Simulation summary

α-cristobalite SiO2(101) with 4.9 single silanols per nm², Cl atom (in C3H7Cl2Si; bonded to Si; accepting an H bond from O; one of 2 alike) of the adsorbed product of the step O-H* + Si(nPr)Cl3 → O-Si(nPr)Cl2* + HCl, coverage 0.61 per nm²
functional: PBEsol ΔSCF on r2SCAN+rVV10 geometries
remark: its lab check passed, but had no case like this; the product may have lower forms
Cl 2p3/2 core-level binding energy (CLBE, from the surface's pre-adsorption vacuum level, aligned to one measured peak): 205.73 eV

otherwise hydrogen-terminated Si(001) 2x1 surface, reaction H2S(g) → SH* + H* (dissociative adsorption) at the two atoms of one dimer (bare Si and bare Si), surface supercell of 2.36 nm²
functional: transition-state theory on HSE06-D3(BJ)//r2SCAN+rVV10 with a CCSD(T) cluster correction
remark: r2SCAN+rVV10 missed its lab check on barriers
log10 of the number of barrier crossings per second per free site from the gas at 1 Torr, 600 °C: 4.6
log10 of the number of barrier crossings per second per free site from the gas at 1 Torr, 800 °C: 4.2
log10 of the number of barrier crossings per second per free site from the gas at 1 Torr, 1000 °C: 4.0
common logarithm of the rate constant in s⁻¹ for the adsorbed reactant to cross the barrier at 400 °C: 11.0
common logarithm of the rate constant in s⁻¹ for the adsorbed reactant to cross the barrier at 600 °C: 11.2
common logarithm of the rate constant in s⁻¹ for the adsorbed reactant to cross the barrier at 800 °C: 11.3

Ru(0001) with one hcp-bound O atom per four top-layer Ru atoms (2×2 periodicity), C atom (bonded to 2 H, N and C) of intact adsorbed BuNH2, adsorbed at a surface density of 0.99 × 10¹⁴ per cm²
functional: r2SCAN ΔSCF on r2SCAN+rVV10 geometries
remark: not checked against measurements
core-level C 1s binding-energy shift (relative to C bonded to 2 H, N and C in gaseous BuNH2, after adding the adsorbate-free surface's work function): -0.45 eV
initial-state part of the C 1s shift (relative to C bonded to 2 H, N and C in gaseous BuNH2, after adding the adsorbate-free surface's work function): 1.61 eV
final-state (screening) part of the C 1s shift (relative to C bonded to 2 H, N and C in gaseous BuNH2, after adding the adsorbate-free surface's work function): -2.06 eV

a-InGaZnO (In:Ga:Zn = 10:1:1) with one O atom replaced by N, for EF at the conduction band minimum and ½N₂ and ½O₂ reservoirs, at the oxygen site formerly bound to indium at 2.09, 2.15 and 2.18 Å
functional: r2SCAN meta-GGA
remark: a learned potential made the glass; not checked against measurements, and a related check on crystals missed; a single hole may be bound too weakly; one site in one model
formation energy of the defect in the 0 charge state: 4.52 eV

cubic ScAl [Pm3̄m], randomly distributed substitutional Al on Sc sites, Sc-site fraction 12%, overall site fraction 6.1/100, no phonons, direction-averaged
functional: PBEsol + Kubo-Greenwood
remark: not checked against measurements; many defects may have changed form on relaxing; a cell changed shape, which a film might not allow
ρ_res: 117 micro-ohm cm
residual resistivity per unit defect concentration: 19 μΩ cm per % of sites

clean (100)-oriented TiN surface, reaction [C4H9S]* + MoF6 → F* + [C4H9S]MoF5 at a full inhibitor layer of butanethiol (bound by BuSH → C4H9S* + ½ H2; 5.6 per nm²), less one molecule per cell,, supercell area of 1.78 nm²
functional: r2SCAN+rVV10
remark: not checked against measurements; from a constrained structure, not a true saddle; the products lie above the transition state; the reference layer relaxed to a lower form; the top may be a constrained point on the way into the layer
apparent barrier (transition state vs. separated reactants): -0.99 eV

CdI2-type titanium ditelluride, at the r2SCAN equilibrium geometry
functional: LAK + Boltzmann transport with a constant mean free path
remark: the same calculation in r2SCAN missed its lab check; without dispersion, so weakly bound layers or chains may lie too far apart; the lattice has imaginary phonons at 295 K in one or more functionals; the mean Hall coefficient's sign depends on the scattering that is assumed; so anisotropic that a polycrystal's value can lie far from the mean
ordinary RH at 295 K (H ∥ a, low-field limit, negative if electron-like): -41.8 ×10⁻¹⁰ m³/C
low-field ordinary Hall coefficient RH at 295 K for B ∥ c: 1.23 ×10⁻¹⁰ m³/C
orientationally averaged weak-field ordinary Hall coefficient at 295 K: -27.4 ×10⁻¹⁰ m³/C

Zr2Ni2In [P4/mbm], r2SCAN structure
functional: r2SCAN + Boltzmann transport with a constant mean free path
remark: not checked against measurements
three-axis average of the transverse orbital MR at a field-mean free path product of 100 T nm: 1.3 %
three-axis average of the transverse orbital MR at a field-mean free path product of 1000 T nm: 31 %
relative resistivity change from orbital motion in a longitudinal magnetic field, averaged over three axes at Bℓ = 100 T nm: 0.81 %
relative resistivity change from orbital motion in a longitudinal magnetic field, averaged over three axes at Bℓ = 1000 T nm: 20 %

rocksalt zirconium nitride
functional: RPBE + Boltzmann transport with electron-phonon scattering
remark: the same calculation in r2SCAN missed its lab check; the phonons aren't converged
resistivity due to electron-phonon scattering at 295 K: 13.9 micro-ohm cm
electron mean free path λ at 295 K, from the ρλ product and the phonon-limited resistivity: 4.87 nm

*NH₃ + *F → *NH₂ + *HF on Mo(111)
functional: harmonic transition-state theory on rev-vdW-DF2
remark: this method missed its lab check on barriers
base-10 logarithm of the per-site reverse rate constant in s⁻¹ at 300 °C and unit coverages: 11.2

added Al atom in a-Zn₂SiO₄, midgap Fermi level
functional: r2SCAN meta-GGA
remark: not checked against measurements; a learned potential made the glass
most stable charge state: 3 e

NHNH/HfN(100) with mixed Hf/N termination
functional: r2SCAN+rVV10//rev-vdW-DF2
remark: the same calculation in rev-vdW-DF2 missed its lab check on binding energies; the program warned about an electronic state
free energy of adsorption with harmonic vibrational contributions at 200 °C and 10 Pa: -2.24 eV
free energy of adsorption with harmonic vibrational contributions at 300 °C and 10 Pa: -1.99 eV
free energy of adsorption with harmonic vibrational contributions at 400 °C and 10 Pa: -1.74 eV

polar orthorhombic (Pca21) HfO2 with Ce on 6.25% of the cation sites, (111) film at -3% biaxial strain, one quasi-random Hf30Ce2O64 cell, single domain, axis 1 the long one and 3 along the polarization as counted from fluorite
functional: r2SCAN meta-GGA
remark: not checked against measurements
elastic constant C11: 438 GPa
elastic constant C22: 430 GPa
elastic constant C33: 415 GPa
elastic constant C23: 152 GPa
elastic constant C13: 147 GPa
elastic constant C12: 185 GPa

the gas-phase reaction GaMe3(NCMe) → GaMe3 + MeCN, NCMe: acetonitrile
functional: a collision-limit estimate on ωB97M-V//PBE0-D3(BJ)
remark: not checked against measurements
upper-bound log10 k(p→∞) at 200 °C, with k in s⁻¹: 12.8

substitutional Ga at the Co site 3.8 Å below the Si-terminated CoSi₂(111) surface
functional: RPBE on rescaled rev-vdW-DF2 geometries
remark: the same calculation in rev-vdW-DF2 missed its lab check on pure metals; the thin clean slab is slightly more stable with its upper planes slid
substitution energy ΔE_sub (Ga source: GaH₃ gas minus 3/2 H₂, Co sink: bulk ferromagnetic Co): 1.13 eV

amorphous InGaZnO₄, O atom (bonded to 1 In, 1 Ga and 2 Zn; 3.45 Å from the defect) at an O vacancy (charge 0; the missing O was bonded to 1 In, 1 Ga and 1 Zn; nearest metals In at 1.4 Å, Ga at 1.6 Å, Zn at 2.3 Å, Zn at 2.8 Å and Zn at 3.0 Å)
functional: HSE06 on r2SCAN geometries
remark: such values missed their lab check; a learned potential made the glass
electric quadrupole coupling constant C_Q of the O-17 nucleus: 3.18 MHz

the aqueous reaction Cl2 + SiH2(SiH3)2 → SiH3Cl + SiH2Cl(SiH3), undissociated molecules at 1 mol/L in pure water, no explicit solvent
functional: DLPNO-CCSD(T)/CBS//B3LYP-D4 plus ωB97M-V/SMD solvation
remark: checked against only a few measurements
Gibbs free energy of reaction at 25 °C: -352.6 kJ/mol

H atom transfer from adsorbed CH₃C(CH)N to the Al-terminated Al₃Ta(110) surface, leaving CH₃C(C)N*
functional: optB88-vdW//rev-vdW-DF2
remark: not checked against measurements
ΔEr (each adsorbed species calculated separately): 0.45 eV

solid Ru(C11H17)(C7H5F6) (C11H17 has SMILES CCc1c(C)c(C)[c-](C)c1C, C7H5F6 has SMILES C=C(C=C([CH2-])C(F)(F)F)C(F)(F)F), crystalline molecular solid of P21 symmetry, 2 formula units per primitive unit cell
functional: rev-vdW-DF2
crystal density: 1.745 g/cm³
unit-cell length along the unique axis: 13.348 Å

gaseous SeMe(iPr), name: isopropyl(methyl)selenium
functional: ωB97M-V//ωB97X-D3(BJ)
remark: not checked against measurements; the ion is at best metastable
adiabatic electron affinity (anion is a weakly bound complex of fragments): -0.57 eV

intermediate minimum on the potential energy surface for the gas-phase ligand exchange HfCl₄ + Al(CH₃)₃ → Hf(CH₃)Cl₃ + Al(CH₃)₂Cl, singlet spin state, old bonds retained alongside the new
functional: ωB97X-D3(BJ)
Al-Cl bond distance (bond that forms during the reaction): 2.25 Å
Mayer bond order of the Al–Cl bond formed in the reaction: 0.69

Si(110), with one H on each top Si atom versus amorphous SiO2 with 4.1 OH per nm², initial uptake of SnCl4 with no inhibitor, precursor partial pressure 10 Pa
functional: transition-state theory on optB88-vdW//r2SCAN+rVV10 (no better than guessing on published processes)
remark: r2SCAN+rVV10 missed its lab check on sticking probabilities; first steps on ideal surfaces, not a film's selectivity; one patch of a glass that a learned potential made; the limits are for a further step that takes 1 s or no time; the slab has a lower form; this approach missed its lab check on selectivity; uptake on SiO2 may be too low
lower limit of log10 of the uptake rate on H-terminated Si(110) over that on SiO2 (250 °C): -12.6
lower limit of log10 of the uptake rate on H-terminated Si(110) over that on SiO2 (400 °C): -9.6
lower limit of log10 of the uptake rate on H-terminated Si(110) over that on SiO2 (550 °C): -7.8
upper limit of log10 of the uptake rate on H-terminated Si(110) over that on SiO2 (250 °C): -7.9
upper limit of log10 of the uptake rate on H-terminated Si(110) over that on SiO2 (400 °C): -6.0
upper limit of log10 of the uptake rate on H-terminated Si(110) over that on SiO2 (550 °C): -4.8

Al4Ca [I4/mmm], randomly placed Ca atoms on Al sites, 6.0 per 100 lattice sites, or 8% of the Al sites
functional: r2SCAN on PBEsol geometries
remark: the lattice partly rebuilt itself on relaxing
approximate Ca share of the projected DOS at the Fermi level: 40 %
approximate Al share of the projected DOS at the Fermi level: 60 %

tetragonal LuRh₄B₄ [P4₂/nmc], at the r2SCAN equilibrium geometry
functional: r2SCAN meta-GGA
resistivity–mean free path product for transport along a, constant-λ approximation: 13.1 ×10⁻¹⁶ Ω m²
c-axis ρ₀λ figure of merit in the constant-mean-free-path approximation: 15.1 ×10⁻¹⁶ Ω m²
ρλ (constant λ, from direction-averaged σ): 13.7 ×10⁻¹⁶ Ω m²

aqueous conversion of [Zr(C3H2O4)2(H2O)4] (square antiprismatic, singlet, ligand bound by 4 carboxyl O) to [Zr(C3H2O4)(C3H3O4)(OH)(H2O)3] (pentagonal bipyramidal, singlet, ligand bound by 3 carboxyl O, protonated at carboxyl O), balanced by liquid water; ligand, in any protonation state: malonate
functional: LC-ωPBE-D3(BJ)/SMD//B3LYP-D4 with no outer waters
remark: not checked against measurements
change in standard Gibbs free energy at 25 °C: 9.4 kJ/mol

PCl₃ on unpassivated NiAl(110), coverage 1.08 per nm², reacted: split into P (on Al and Ni) and 3 × Cl (on Al and Ni), 3 P-Cl bonds opened
functional: r2SCAN+rVV10
remark: this method missed its lab check; other products may be lower
E_ads for reactive adsorption from the gas phase (negative if exothermic): -4.36 eV

monoclinic gallium oxide, Y_Ga, charge 0, on the Ga site with 6 O at 1.94 to 2.07 Å, atom: O with 2 Ga at 1.82 Å and 1 Y at 2.14 Å, 2.1 Å from the defect
functional: PBEsol ΔSCF on r2SCAN geometries
remark: such values missed their lab check
O 1s binding energy shift with respect to the corresponding site in the pristine bulk: -0.29 eV
O 1s core-level shift with respect to the site-averaged pristine bulk value: -0.18 eV

Ge (germanium) [Fd3̄m], ordered alloy with Pb substituting for 1 of 16 Ge atoms, neutral Ge₁₅Pb supercell, space group F4̄3m, uniaxial tension along [111], all other stress components relaxed
functional: r2SCAN meta-GGA
smallest germanium–germanium separation at maximum stress between atoms that were neighbours at zero strain: 2.48 Å
length of the longest original Ge–Ge bond at the stress maximum: 2.96 Å
min. Ge-Pb distance at max. stress (neighbors defined at zero strain): 2.73 Å
max. Ge-Pb interatomic distance at max. stress (zero-strain neighbor list): 2.90 Å

dissociation of aqueous [Te(OH)₆] into H⁺ and [TeO(OH)₅]⁻
functional: ωB97M-V/SMD//B3LYP-D4 with 12 explicit outer waters
remark: this method missed its lab check; the method's mean absolute error on like measurements is 1.6 log units
−log₁₀ Ka (T = 25 °C): 6.3
standard reaction free energy ΔG° at 25 °C: 36.2 kJ/mol

GaN [P63mc], In on Ga's site at the extrinsic stacking fault on (0001), charge 0
functional: r2SCAN meta-GGA
indium Bader net charge at the nearest site to the fault plane: 1.56 e
dNN(In), site closest to fault plane: 2.106 Å
Bader charge of In far from the fault: 1.58 e
In nearest-neighbour distance far from the fault plane: 2.106 Å
defect relaxation volume away from the fault, in the bulk-like region: 7.5 Å^3

RhCl(CO)₂ + SiH₃N(CH₃)₂ → Rh(N(CH₃)₂)(CO)₂ + SiH₃Cl (ligand exchange, gas phase)
functional: ωB97M-V//ωB97X-D3(BJ)
remark: not checked against measurements
298 K reaction enthalpy: 34.3 kJ/mol
reaction Gibbs energy ΔrG at 100 °C and 1 bar: 42.3 kJ/mol
reaction Gibbs energy ΔrG at 200 °C and 1 bar: 44.7 kJ/mol
reaction Gibbs energy ΔrG at 300 °C and 1 bar: 47.3 kJ/mol
reaction Gibbs energy ΔrG at 400 °C and 1 bar: 49.9 kJ/mol

Cl loss from SiClOC(CH₃)(CHC(CH₃)(O))* to give SiOC(CH₃)(CHC(CH₃)(O))* + Cl* on RhSi(011) (MnP-type, Si-terminated, axis convention b < a < c)
functional: harmonic transition-state theory on r2SCAN+rVV10//rev-vdW-DF2
remark: the same calculation in rev-vdW-DF2 missed its lab check on barriers
log₁₀ of the forward rate constant kf (s⁻¹) at 200 °C: 7.1
log₁₀ of the forward rate constant kf (s⁻¹) at 300 °C: 8.1
log₁₀ of the forward rate constant kf (s⁻¹) at 400 °C: 8.8
base-10 logarithm of the per-site reverse rate constant in s⁻¹ at 300 °C and unit coverages: 12.0